{"formula": "HgCu2SiS4", "sg": "#121", "xc": "r2SCAN", "formation energy [eV/atom]": -0.5}
{"formula": "Sn2Cu2PdNi3", "sg": "#224", "xc": "r2SCAN", "formation energy [eV/atom]": -0.1}
{"formula": "Sc2NiCu6", "sg": "C2/m", "xc": "r2SCAN+rVV10", "formation energy [eV/atom]": -0.2}
{"formula": "ordered HgS0.6Se0.4", "sg": "#5", "xc": "vdW-DF2", "remark": "doubtful: it includes the strain energy of another functional's geometry", "formation energy [eV/atom]": 0.1}
{"formula": "VInCGe", "sg": "#160", "xc": "rev-vdW-DF2", "formation energy [eV/atom]": 0.3}
{"formula": "YMgGe", "sg": "#139", "xc": "AM05", "formation energy [eV/atom]": -0.7}
{"formula": "Hf5Ru4In", "sg": "P4/mmm", "xc": "r2SCAN+SOC", "remark": "doubtful: it includes the strain energy of another functional's geometry", "formation energy [eV/atom]": -0.7}
{"formula": "TaSc2B2", "sg": "#15", "xc": "PET-OMat-S (machine-learned potential)", "formation energy [eV/atom]": -0.2}
{"formula": "AlMoSb", "sg": "#107", "xc": "r2SCAN-L", "remark": "doubtful: it includes the strain energy of another functional's geometry", "formation energy [eV/atom]": -0.1}
{"formula": "TaNb2Mo5", "sg": "I4/mmm", "xc": "PBEsol", "formation energy [eV/atom]": -0.1}
{"formula": "CrV5", "sg": "#194", "xc": "LDA", "remark": "doubtful: it includes the strain energy of another functional's geometry", "formation energy [eV/atom]": 0.1}
{"formula": "GaNi6Mn", "sg": "#187", "xc": "r2SCAN", "remark": "doubtful", "formation energy [eV/atom]": -0.2}
{"formula": "NiPt2Ti3Si3", "sg": "#44", "xc": "BEEF-vdW", "remark": "doubtful: it includes the strain energy of another functional's geometry", "formation energy [eV/atom]": -0.8}
{"formula": "Hf2ZnN", "sg": "R-3m", "xc": "LDA", "remark": "doubtful: it includes the strain energy of another functional's geometry", "formation energy [eV/atom]": -1.3}
{"formula": "Cd2SiGeP4", "sg": "#82", "xc": "PBEsol", "formation energy [eV/atom]": -0.2}
{"formula": "Al5PSb3As", "sg": "#8", "xc": "PBEsol", "formation energy [eV/atom]": -0.2}
{"formula": "CdZnCa2AsP", "sg": "#6", "xc": "HSE06", "formation energy [eV/atom]": -0.8}
{"formula": "Mg3S2Te", "sg": "#8", "xc": "vdW-DF3-opt2", "remark": "doubtful: it includes the strain energy of another functional's geometry", "formation energy [eV/atom]": -1.3}
{"formula": "Ga4Ag4Se3S5", "sg": "#1", "xc": "SevenNet-0 (machine-learned potential)", "formation energy [eV/atom]": -0.5}
{"formula": "Cu2RbI3", "sg": "#62", "xc": "HSE06", "formation energy [eV/atom]": -0.9}
{"formula": "ZnLiCl3", "sg": "#12", "xc": "rVV10", "formation energy [eV/atom]": -1.6}
{"formula": "YGa4ScN6", "sg": "C2/m", "xc": "PET-MAD-S 1.6 (machine-learned potential)", "formation energy [eV/atom]": -0.8}
{"formula": "GaInAg2Ca4", "sg": "#166", "xc": "r2SCAN", "formation energy [eV/atom]": -0.4}
{"formula": "ordered Ba0.5Ca1.5Ge", "sg": "#26", "xc": "PBEsol", "formation energy [eV/atom]": -0.6}